Calculations on a (100) film of PtPdZn₄ (roughly 8 angstroms thick, using the ordered phase's crystallographic axes, outermost zinc atoms replaced by cadmium) with v2-sregTM yield a work function of 3.73 eV.
With r²SCAN+D3(BJ), we obtain for trigonal TaSn₄S₆Se₄ (P3m1) a lattice constant a of 3.664 Å and a lattice constant c of 30.32 Å.
With r²SCAN, we obtain for a neutral Ga monovacancy (site 1 of 2) in orthorhombic InGa₄Te₇ (Pmn2₁) (supercell size: 24 atoms) a calculated widest gap near the Fermi level of 0.274 eV and a calculated gap between filled and empty levels of 0.000 eV.
With HSE, we obtain for Sr3Ca3Ga4P8 (C2) a calculated band gap of 1.74 eV.
Calculations on trigonal CsRbMgFeH₆ (P3m1) with SG4 yield a static dielectric constant of 8.7.
With GGA-PBEsol, we obtain for CsCeCdSe3 (Cmcm) a largest spin moment on one atom of 0.969 μB.
Calculations on a (101̄1)-oriented trigonal Sn₃As₂S₆ surface (P3̄) (13.2 Å thick film) with GGA-PBEsol yield a surface energy of 0.07 J/m².
With SevenNet-l3i5 (machine-learned potential), we obtain for hexagonal HfCoGe (P6̄2m) a shear modulus (Hill average) of 53.20 GPa, a Young's modulus (Hill average) of 144.2 GPa, an elastic constant C11 of 221.1 GPa, an elastic constant C12 of 124.1 GPa, an elastic constant C13 of 145.4 GPa and an elastic constant C33 of 231.3 GPa.
With GGA-PBEsol, we obtain for trigonal Mg₄Rh₂Ag₃ (P3̄m1) (remark: without LO-TO splitting) a highest zone-center phonon frequency of 299 cm⁻¹.
With HSE, we obtain for the (010) surface of Ca2Pt2Cd (Immm) (11.6 Å film) a work function of 3.23 eV.
Calculations on a neutral Hf-on-Nb antisite in trigonal HfNbTe₄ (P3̄m1) (24 atoms per supercell, pure elements as reference) with MACE-MPA-0 (machine-learned potential) (remark: doubtful: it includes the strain energy of another functional's geometry) yield a formation energy of -1.19 eV.
With rev-vdW-DF2, we obtain for a sheet of CdCl2 (R-3m) (5 layers) (remark: doubtful) a hole mass (harmonic mean over directions) of 4.685 m_e.